{"formula": "the gas-phase dissociative ionization e⁻ + AlMe(NH2)2 → AlMe(NH2) + NH2⁺ + 2 e⁻", "xc": "PBE0-D3(BJ)//ωB97X-D3(BJ)", "remark": "not checked against measurements", "thermochemical threshold energy at 0 K [eV]": 15.49}
{"formula": "the gas-phase ion-pair formation e⁻ + YH2(NH2) → YH2⁺ + NH2⁻ + e⁻", "xc": "ωB97M-V//ωB97X-D3(BJ)", "remark": "not checked against measurements", "thermochemical threshold energy at 0 K [eV]": 9.89}
{"formula": "loss of Cl⁻ from ZrHCl2 on gas-phase electron attachment to leave neutral ZrHCl", "xc": "B2GP-PLYP-D3(BJ)//ωB97X-D3(BJ)", "remark": "not checked against measurements", "thermochemical threshold energy at 0 K [eV]": 1.87}
{"formula": "gas-phase ion-pair formation e⁻ + SiMe2F → SiMeF⁺ + CH3⁻ + e⁻", "xc": "PBE0-D3(BJ)//ωB97X-D3(BJ)", "remark": "not checked against measurements", "thermochemical threshold energy at 0 K [eV]": 11.21}
{"formula": "dissociative ionization of gaseous B(CF3) by electron impact yielding B⁺ + CF3 + 2 e⁻", "xc": "B2GP-PLYP-D3(BJ)//ωB97X-D3(BJ)", "remark": "not checked against measurements", "thermochemical threshold energy at 0 K [eV]": 11.68}
{"formula": "gas-phase dissociative electron attachment e⁻ + AlMe3(NH3) → AlMe2(NH3)⁻ + CH3", "xc": "PBE0-D3(BJ)//ωB97X-D3(BJ)", "remark": "not checked against measurements", "thermochemical threshold energy at 0 K [eV]": 3.29}
{"formula": "dissociative electron capture by gaseous SiHFClBr to give SiHFCl⁻ and atomic bromine", "xc": "B2GP-PLYP-D3(BJ)//ωB97X-D3(BJ)", "remark": "not checked against measurements", "thermochemical threshold energy at 0 K [eV]": 2.08}
{"formula": "gas-phase ion-pair formation e⁻ + Hacnac → CH3NHC(CH2)CHC(O)CH3⁺ (rearranged) + H⁻ + e⁻", "case": "parent molecule: 4-methylamino-3-penten-2-one", "xc": "r²SCAN-D4//ωB97X-D3(BJ)", "remark": "not checked against measurements", "thermochemical threshold energy at 0 K [eV]": 10.15}